DFT results

At the PET-MAD-S 1.6 (machine-learned potential) level, orthorhombic CoNi$_3$Si$_8$ [#65] (+4.5% [010] uniaxial strain) shows an energy relative to the unstrained structure of 12.76 meV atom⁻¹ and a σ$_{uniaxial}$ (tensile > 0) of 6.681 GPa.
According to SevenNet-l3i5+D3(BJ) (machine-learned potential), HgCd3S2Se2 [P3m1] (+1% biaxial strain in the (0001) plane) has an energy relative to the unstrained structure of 1.306 meV atom⁻¹ and a mean in-plane stress σ$_∥$ (positive = tensile) of 0.764 GPa.
At the MACE-MPA-0 (machine-learned potential) level, rhombohedral In$_3$AlO$_6$ [#146] (+1.2% equibiaxial strain in (0001)) shows an energy relative to the unstrained structure of 3.651 meV atom⁻¹ and a mean in-plane stress σ$_∥$ (positive = tensile) of 4.047 GPa.
According to GFN1-xTB (tight binding), orthorhombic WMo$_3$Se$_8$ [#25] ((010) in-plane biaxial strain of -3.6%, no out-of-plane cell relaxation) (remark: doubtful: it relaxed to a cell whose proportions differ from the given one's by over 8%) has an energy relative to the unstrained structure of 28.41 meV atom⁻¹ and a mean in-plane stress σ$_∥$ (positive = tensile) of -6.841 GPa.
At the LDA level, SiSn [Pmma] (-3% uniaxial strain along [010], other dimensions held) shows an energy relative to the unstrained structure of 9.627 meV atom⁻¹ and a σ$_{uniaxial}$ (tensile > 0) of -3.953 GPa.
At the PBE+D3(BJ) level, trigonal Ga$_4$TeSe$_2$S [#156] (-1.2% equibiaxial strain in (0001)) shows an energy relative to the unstrained structure of 2.429 meV atom⁻¹ and a mean in-plane stress σ$_∥$ (positive = tensile) of -1.326 GPa.
At the PET-OMat-S (machine-learned potential) level, orthorhombic SnGeO$_4$ [#31] (+1% equibiaxial strain in (010)) shows an energy relative to the unstrained structure of 2.122 meV atom⁻¹ and a mean in-plane stress σ$_∥$ (positive = tensile) of 2.998 GPa.
At the r2SCAN level, triclinic Ba$_3$SrMo$_4$O$_{16}$ [#1] ((010) in-plane biaxial strain of +1.5%, no out-of-plane cell relaxation) shows an energy relative to the unstrained structure of 3.386 meV atom⁻¹ and a mean in-plane stress σ$_∥$ (positive = tensile) of 2.132 GPa.